Computed values

VSiTe [P4/nmm, No. 129], two-dimensional crystal, 2-layer by PBEsol+DMFT => largest lasting moment of a d shell in the paramagnet 0.344 μB, largest instantaneous moment of a d shell 1.900 μB, mass enhancement of the quasiparticles 1.321
Zn₄Ga₅Al₂ [C2/m, No. 12] by PET-OMat-S (machine-learned potential) => volume 17.6 Å³ per atom
Mg2Zn4S5Te [P3], neutral Zn vacancy (next to 3 S and 1 Te), 36-atom cell by DFT (PBEsol) (remark: doubtful: the moment doesn't fit the electron count, so bands are partly filled on this k-mesh) => calculated widest gap near the Fermi level 2.010 eV, calculated gap between filled and empty levels 0.000 eV
Sr₂Ca₂MgIn₃ [R3m, No. 160] by DFT (PBEsol) => density of states within about 0.4 eV of the Fermi level 0.563 states/eV per atom, shear modulus (Hill average) 20.01 GPa, Young's modulus (Hill average) 49.71 GPa, highest zone-centre vibration of the computed cell 183.3 cm⁻¹, energy of mixing from Sr4MgIn3 and Ca4MgIn3 in the R-3m structure 6.696 meV/atom, Poisson's ratio (Hill average) 0.242